Computed values

According to DFT (PBEsol), a neutral O vacancy (next to 2 Ru and 1 W) in WRuO4 (P-421m) (24-atom cell) has an avg. 1NN radial relaxation around the defect (+ outward, − inward) of -0.285 Å and a maximum host-atom displacement of 0.500 Å.

According to DFT (PBEsol), a neutral tantalum-on-niobium antisite defect (Ta_Nb) in NbTaCN (R3m) (28 atoms/cell) has an avg. 1NN radial relaxation around the defect (+ outward, − inward) of -0.021 Å and a maximum host-atom displacement of 0.025 Å.

According to DFT (PBEsol), a neutral vacancy on the oxygen sublattice (V_O) (site 4 of 4) in Zn5MgO6 (R3) (24 atoms/cell) has an avg. 1NN radial relaxation around the defect (+ outward, − inward) of -0.141 Å and a maximum host-atom displacement of 0.200 Å.

According to DFT (PBEsol), a neutral vacancy on the oxygen sublattice (V_O) (site 1 of 4) in ordered Mg0.75Zn0.25O (Pmm2) (biaxially strained by +0.75% in the (010) plane ({0001} in hexagonal notation), cell of 32 atoms) has an avg. 1NN radial relaxation around the defect (+ outward, − inward) of -0.019 Å and a maximum host-atom displacement of 0.123 Å.

According to DFT (PBEsol), a neutral vacancy on the titanium sublattice (v_Ti) (site 1 of 2) in VTi3O8 (Cmmm) (24 atoms/cell) has an avg. 1NN radial relaxation around the defect (+ outward, − inward) of 0.143 Å and a maximum host-atom displacement of 0.298 Å.

According to DFT-LDA, a neutral vacancy on the silicon sublattice (V_Si) (site 6 of 7) in SnSi11 (R3) (48 atoms/cell) has an avg. 1NN radial relaxation around the defect (+ outward, − inward) of -0.429 Å and a maximum host-atom displacement of 0.537 Å.

According to DFT (PBEsol), a neutral vacancy on the hafnium sublattice (V_Hf) (site 2 of 2) in ordered Hf0.75Zr0.25O2 (Pmm2) (24 atoms/cell) has an avg. 1NN radial relaxation around the defect (+ outward, − inward) of 0.183 Å and a maximum host-atom displacement of 0.248 Å.

At the DFT (PBEsol) level, a neutral vacancy on the zinc sublattice (V_Zn) in cubic zinc telluride (32 atoms/cell) shows an avg. 1NN radial relaxation around the defect (+ outward, − inward) of -0.210 Å and a maximum host-atom displacement of 0.210 Å.

At the DFT (PBE) level, a neutral vacancy on the oxygen sublattice (V_O) (next to 1 Si) in Ba6SiGeO10 (I-42m) (36 atoms/cell) shows an avg. 1NN radial relaxation around the defect (+ outward, − inward) of -0.086 Å and a maximum host-atom displacement of 0.121 Å.

At the r2SCAN meta-GGA level, a neutral vacancy on the silicon sublattice (V_Si) (site 1 of 2) in ordered Sn0.2Si0.3Ge0.5 (Cm) (30 atoms/cell) shows an avg. 1NN radial relaxation around the defect (+ outward, − inward) of -0.352 Å and a maximum host-atom displacement of 0.407 Å.

At the DFT (PBEsol) level, a neutral vacancy on the oxygen sublattice (V_O) (next to 2 W) in tungstic oxide (P4/nmm) (32-atom simulation cell, -1% equibiaxial strain parallel to (001)) shows an avg. 1NN radial relaxation around the defect (+ outward, − inward) of 0.133 Å and a maximum host-atom displacement of 0.208 Å.

According to DFT (PBE), a neutral boron-on-arsenic antisite defect (B_As) in cubic boron monoarsenide (F-43m) (32 atoms/cell) has an avg. 1NN radial relaxation around the defect (+ outward, − inward) of -0.259 Å and a maximum host-atom displacement of 0.259 Å.